Simulation summary

Crystal & Symmetry & Method & Result \\
\hline
BaSr$_{2}$NiO$_{4}$ & Immm & r²SCAN+U+rVV10 & crystallographic density D$_{x}$ 5.81 g/cm3; energy relative to the most stable decomposition products 28 meV/atom \\
LiSc$_{2}$Be$_{6}$P$_{6}$ & P-31m & phonons alone in r²SCAN, at 300 K & mean free path of conduction electrons at 300 K with the r2SCAN meta-GGA 11.9 nm \\
LiBeP & P4/nmm & HSE06, of the electrons alone, at long wavelengths & linear birefringence 0.289; refractive index n 2.730 \\
Na$_{2}$PdC$_{2}$ & P-3m1 & r²SCAN+rVV10 with independent particles and HSE06's gap & high-frequency dielectric constant ε$_{∞}$ in the independent-particle approximation 6.24; spread of the absorption onset energy E$_{onset}$ between polarisations 0.16 eV; theoretical maximum solar cell efficiency for a film 500 nm thick 17.3 %; α(589 nm) 10.15 per μm \\